We ran HISS on interstitial C near the SiO₂/4H-SiC interfaces on both polar faces (0.6 Å into the amorphous SiO2 from interface 2, the C face, (000-1), of 4H-SiC against SiO2, bonded to 1 C + 2 O at charge +2, bonded to 1 C + 1 H + 1 O + 1 Si at charge -2) (remark: one site in one model; includes a wider rearrangement of the stack; the same calculation in HSE06 missed its lab check) and found that its transition level above valence band of 4H-SiC (+2/0) is 0.71 eV.